First-principles data

[DFT (PBEsol)] MoPAs in Cmc2_1: elastic Debye temperature = 541.9 K
[hybrid DFT (HSE06)] ScSi in Pnma: density of states within about 0.2 eV of the Fermi level = 0.385 states/eV per atom
[PBEsol+D3(BJ)] BaLaKF6 in P3 (remark: doubtful): hole mass (harmonic mean over directions) = 2.117 m_e
[DFT (LDA)] HgCd2ZnS4 in P-42m: computed band gap = 0.85 eV
[DFT (r2SCAN)] Ta2ScLaO8 in C2, in the unit cell of LaLuTa2O8 (remark: without LO-TO splitting): highest zone-center phonon frequency = 785 cm-1
[MACE-MPA-0 (machine-learned potential)] PtNiTa10 in C2/m: shear modulus (Hill average) = 59.06 GPa, Young's modulus (Hill average) = 161.9 GPa, highest zone-centre vibration of the computed cell = 154.8 cm⁻¹, Poisson's ratio (Hill average) = 0.371, longitudinal speed of sound in a polycrystal = 4.187 km/s, transverse speed of sound in a polycrystal = 1.898 km/s
[DFT (r2SCAN)] PtTa2Zr2 in I4/mmm: volume = 19.0 Å³/atom
[DFT (r2SCAN)] In5P4Sb in Cm: volume = 27.4 Å³/atom
[DFT (PBEsol)] Ge3Si2 in I4_1/amd: formation energy = 0.01 eV/atom
[SevenNet-l3i5 (machine-learned potential)] TaBi2NaO6 in R3: lowest optical phonon at the zone centre (negative if imaginary) = 79.76 cm⁻¹
[optB86b-vdW] WVNb in I4mm: density of states within about 0.2 eV of the Fermi level = 1.063 states/eV per atom, mean Fermi velocity = 4.423 10⁵ m/s
[DFT (r2SCAN)] MgY2 in P4/mmm: density of states within about 0.2 eV of the Fermi level = 1.276 states/eV per atom, Drude plasma energy (mean over directions) = 2.571 eV, Drude plasma energy (in the basal plane) = 2.640 eV, Drude plasma energy (along c) = 2.426 eV, resistivity times mean free path, ρλ (mean over directions) = 17.47 10⁻¹⁶ Ω m², resistivity times mean free path, ρλ (in the basal plane) = 17.00 10⁻¹⁶ Ω m²
[PET-MAD-S 1.6 (machine-learned potential)] Sr2TeF2 in I4/mmm: shear modulus (Hill average) = 32.17 GPa, Young's modulus (Hill average) = 79.89 GPa, elastic constant C11 = 119.4 GPa, elastic constant C12 = 8.62 GPa, elastic constant C13 = 29.32 GPa, elastic constant C33 = 90.71 GPa
[DFT (PBEsol)] AlCuTi2 in Amm2: Poisson's ratio (Hill average) = 0.307, longitudinal speed of sound in a polycrystal = 6.284 km/s, transverse speed of sound in a polycrystal = 3.318 km/s, elastic Debye temperature = 445.9 K
[DFT (r2SCAN)] SnAgRbCl6 in P312: formation energy = -1.32 eV/atom
[DFT (r2SCAN)] Y3MgO in Pmmm: density = 4.373 g/cm³, mean distance to the nearest neighbour = 2.613 Å, lattice constant a = 3.578 Å, lattice constant b = 4.709 Å, lattice constant c = 6.918 Å, mean distance from the Y site to its 2 nearest neighbours = 2.418 Å
[DFT (r2SCAN)] WFeCoSi in F-43m, on the lattice of NbFeCoSi (remark: without LO-TO splitting): highest zone-center phonon frequency = 279 cm-1
[DFT (r2SCAN)] AlIn2PSb2 in I-4m2, in the unit cell of In2AlAsSb2: mean distance to the nearest neighbour = 2.669 Å, mean distance from the P site to its 4 nearest neighbours = 2.638 Å
[DFT (r2SCAN)] Ir2MoTi3 in Cmmm, (001)-plane biaxial strain: -1%: lattice constant a = 4.355 Å, lattice constant b = 13.02 Å, lattice constant c = 3.139 Å, density = 11.64 g/cm³, mean distance to the nearest neighbour = 2.665 Å, shortest distance from Ti to its first shell of neighbours = 2.646 Å
[WC] InAlPAs in P3m1: volume = 24.5 Å³/atom
[PBEsol+DMFT] Ga2AgTi in P4/mmm, in the unit cell of ZrAgGa2: largest lasting moment of a d shell in the paramagnet = 0.236 μB, largest instantaneous moment of a d shell = 1.676 μB, mass enhancement of the quasiparticles = 1.209
[HSE12s] Al2In in R-3m (remark: without LO-TO splitting): highest zone-center phonon frequency = 249 cm-1
[DFT (r2SCAN)] RhCaN in P4/mmm: formation energy = -0.72 eV/atom
[DFT (r2SCAN)] HgPb5S6 in P-3m1: formation energy = -0.58 eV/atom
[hybrid DFT (HSE06)] SnRuMg in Pmmm, in the unit cell of MgRuGa (remark: without LO-TO splitting): highest zone-center phonon frequency = 375 cm-1
[HSE06+D3(BJ)] BiIn2SbS2 in Cm: volume = 27.4 Å³/atom
[hybrid DFT (HSE06)] Ga2Ca3O6 in I4/mmm: computed band gap = 3.30 eV
[PET-OMat-S (machine-learned potential)] Rb4SSe in P4/mmm: formation energy = -1.03 eV/atom
[SevenNet-l3i5 (machine-learned potential)] Sn5SSe3Te in R3m: volume = 28.5 Å³/atom
[PET-MAD-S 1.6 (machine-learned potential)] SnCd2Rb2Te4 in C2/m: lowest optical phonon at the zone centre (negative if imaginary) = 26.87 cm⁻¹
[PBEsol on HSE06 bands + spin-orbit coupling] AuBa2P in R3m: electron mobility at 300 K (mean over directions) = 89.80 cm²/(V s), electron mobility at 300 K (in the basal plane) = 94.20 cm²/(V s), electron mobility at 300 K (along c) = 80.99 cm²/(V s)
[DFT (PBEsol)] LaZnGa3 in I-4m2: Poisson's ratio (Hill average) = 0.336, longitudinal speed of sound in a polycrystal = 4.080 km/s, transverse speed of sound in a polycrystal = 2.028 km/s, elastic Debye temperature = 252.7 K